At the HSE06 level, an N vacancy near the interface of Si3N4 on the polar faces of Al0.25Ga0.75N (4.0 Å into the amorphous Si3N4 from interface 2, the N face, (000-1), of Al0.25Ga0.75N against Si3N4, at a site bonded to 3 Si) (remark: one site in one model; not converged with the cell's size; this method missed its lab check) shows an E<sub>t</sub> − E<sub>v</sub> (+3/+1), Al<sub>0.25</sub>Ga<sub>0.75</sub>N of 2.00 eV, a thermodynamic transition level (+3/+1), energy below the conduction band edge of Al<sub>0.25</sub>Ga<sub>0.75</sub>N of 1.72 eV, a trap energy E<sub>T</sub> − E<sub>V</sub> for the +3/+1 transition, with respect to the a-Si<sub>3</sub>N<sub>4</sub> valence band of 1.35 eV and a (+3/+1) charge transition level below the CBM of amorphous Si<sub>3</sub>N<sub>4</sub> of 3.09 eV.
According to ωB97X-D3(BJ), gaseous CH3Cl (name: chloromethane) has a Hirshfeld charge of the carbon atom of -0.08 e, a net charge on each H atom from Hirshfeld population analysis of 0.06 e and a Hirshfeld charge of the chlorine atom of -0.09 e.